Computed values

[Ta(C6H6NO6)(OH)2(H2O)] dissolved in water, pentagonal bipyramidal, singlet, ligand bound by 1 amine N and 3 carboxyl O; ligand, in any protonation state: nitrilotriacetate by ωB97M-V/SMD//B3LYP-D4 with no outer waters → highest occupied molecular orbital (HOMO) energy -10.464 eV, LUMO energy (may be a diffuse state) 0.325 eV, implicit solvation energy -186.1 kJ mol⁻¹, dipole moment 9.36 D
monoanion [Zr(HPO4)2(OH)(H2O)2]⁻ in water solution, pentagonal bipyramidal, singlet, ligand bound by 4 phosphoryl O, protonated at phosphoryl O ×2; ligand, in any protonation state: phosphate by ωB97M-V/SMD//B3LYP-D4 with no outer waters → highest occupied molecular orbital (HOMO) energy -10.473 eV, LUMO energy (may be a diffuse state) 0.626 eV, implicit solvation energy -409.6 kJ mol⁻¹, electric dipole moment with respect to the center of mass 16.81 D
Bi(C2H6NO)(C2H8NO)(H2O)4³⁺ (aq), distorted pentagonal bipyramidal, singlet, ligand bound by 1 alcohol O, 1 alcohol OH and 1 amine N, protonated at amine N and coordinated alcohol O; ligand, in any protonation state: ethanolamine by ωB97M-V/SMD//B3LYP-D4 with no outer waters → highest occupied molecular orbital (HOMO) energy -10.387 eV, LUMO energy (may be a diffuse state) 0.418 eV, implicit solvation energy -1661.4 kJ mol⁻¹, electric dipole moment with respect to the center of mass 6.21 D
[Ga(NO3)3(H2O)3] dissolved in water, octahedral, singlet, ligand bound by 3 O; ligand, in any protonation state: nitrate by ωB97M-V/SMD//B3LYP-D4 with no outer waters → highest occupied molecular orbital (HOMO) energy -10.950 eV, LUMO energy (may be a diffuse state) 0.357 eV, implicit solvation energy -150.6 kJ mol⁻¹, dipole moment 12.73 D
aqueous [Ce(C6H8N3O2)(H2O)7]²⁺ ion, tricapped trigonal prismatic, doublet, ligand bound by 1 amine N and 1 carboxyl O, protonated at ring N; ligand, in any protonation state: L-histidinate by ωB97M-V/SMD//B3LYP-D4 with no outer waters → highest occupied molecular orbital (HOMO) energy -8.857 eV, LUMO energy (may be a diffuse state) 0.280 eV, implicit solvation energy -963.6 kJ mol⁻¹, electric dipole moment with respect to the center of mass 24.41 D
aqueous-phase [Ce(C2H6O7P2)(H2O)6]+, capped square antiprismatic, doublet, ligand bound by 1 alcohol OH and 2 phosphoryl O, protonated at coordinated alcohol O and phosphoryl O ×2; ligand, in any protonation state: 1-hydroxyethane-1,1-diphosphonate by ωB97M-V/SMD//B3LYP-D4 with no outer waters → highest occupied molecular orbital (HOMO) energy -8.949 eV, LUMO energy (may be a diffuse state) 0.299 eV, implicit solvation energy -592.0 kJ mol⁻¹, electric dipole moment with respect to the center of mass 33.43 D
[Sb(H3SiO4)(OH)2] dissolved in water, trigonal pyramidal, singlet, ligand bound by 1 O, protonated at O ×3; ligand, in any protonation state: silicate by ωB97M-V/SMD//B3LYP-D4 with no outer waters → highest occupied molecular orbital (HOMO) energy -10.394 eV, LUMO energy (may be a diffuse state) 0.668 eV, implicit solvation energy -142.5 kJ mol⁻¹, dipole moment 11.89 D
aqueous [Au(C3H3O4)(H2O)], linear, singlet, ligand bound by 1 carboxyl O, protonated at carboxyl O; ligand, in any protonation state: malonate by ωB97M-V/SMD//B3LYP-D4 with no outer waters → highest occupied molecular orbital (HOMO) energy -9.831 eV, LUMO energy (may be a diffuse state) 0.589 eV, implicit solvation energy -118.4 kJ mol⁻¹, dipole moment 16.70 D
[Hf(C7H3NO4)(OH)2(H2O)2] dissolved in water, pentagonal bipyramidal, singlet, ligand bound by 2 carboxyl O and 1 ring N; ligand, in any protonation state: dipicolinate by ωB97M-V/SMD//B3LYP-D4 with no outer waters → highest occupied molecular orbital (HOMO) energy -10.208 eV, LUMO energy (may be a diffuse state) -0.139 eV, implicit solvation energy -192.5 kJ mol⁻¹, dipole moment 10.32 D
aqueous [Ta(C2H4O2)(OH)4]⁻, distorted octahedral, singlet, ligand bound by 2 alcohol O; ligand, in any protonation state: ethylene glycol by ωB97M-V/SMD//B3LYP-D4 with no outer waters → highest occupied molecular orbital (HOMO) energy -9.547 eV, LUMO energy (may be a diffuse state) 0.908 eV, implicit solvation energy -291.6 kJ mol⁻¹, electric dipole moment with respect to the center of mass 4.77 D
aqueous [Ru(C10H12N2O8)(OH)]²⁻, octahedral, doublet, ligand bound by 2 amine N and 3 carboxyl O; ligand, in any protonation state: ethylenediaminetetraacetate by ωB97M-V/SMD//B3LYP-D4 with no outer waters → highest occupied molecular orbital (HOMO) energy -8.385 eV, LUMO energy (may be a diffuse state) -0.146 eV, implicit solvation energy -754.5 kJ mol⁻¹, electric dipole moment with respect to the center of mass 14.36 D
aqueous [Hf(C3H6NO3)(OH)3(H2O)], distorted octahedral, singlet, ligand bound by 1 alcohol O and 1 carboxyl O, protonated at amine N; ligand, in any protonation state: L-serinate by ωB97M-V/SMD//B3LYP-D4 with no outer waters → highest occupied molecular orbital (HOMO) energy -9.813 eV, LUMO energy (may be a diffuse state) 0.688 eV, implicit solvation energy -287.0 kJ mol⁻¹, dipole moment 21.70 D
[Zr(C4H5NO4)(OH)2(H2O)2] dissolved in water, pentagonal bipyramidal, singlet, ligand bound by 1 amine N and 2 carboxyl O; ligand, in any protonation state: iminodiacetate by ωB97M-V/SMD//B3LYP-D4 with no outer waters → highest occupied molecular orbital (HOMO) energy -10.164 eV, LUMO energy (may be a diffuse state) 0.620 eV, implicit solvation energy -203.3 kJ mol⁻¹, dipole moment 8.89 D
[Pb(CH2N5)(OH)(H2O)3] dissolved in water, roughly square pyramidal, singlet, ligand bound by 1 ring N; ligand, in any protonation state: 5-aminotetrazolate by ωB97M-V/SMD//B3LYP-D4 with no outer waters → highest occupied molecular orbital (HOMO) energy -8.712 eV, LUMO energy (may be a diffuse state) 0.717 eV, implicit solvation energy -182.4 kJ mol⁻¹, dipole moment 12.81 D
aqueous [CuBr2(H2O)3], square pyramidal, doublet by ωB97M-V/SMD//B3LYP-D4 with no outer waters → highest occupied molecular orbital (HOMO) energy -9.502 eV, LUMO energy (may be a diffuse state) -1.449 eV, implicit solvation energy -111.9 kJ mol⁻¹, dipole moment 7.40 D
[Cu(C4H5NO4)(H2O)2] dissolved in water, square pyramidal, doublet, ligand bound by 1 amine N and 2 carboxyl O; ligand, in any protonation state: L-aspartate by ωB97M-V/SMD//B3LYP-D4 with no outer waters → highest occupied molecular orbital (HOMO) energy -9.634 eV, LUMO energy (may be a diffuse state) -0.579 eV, implicit solvation energy -242.8 kJ mol⁻¹, dipole moment 21.99 D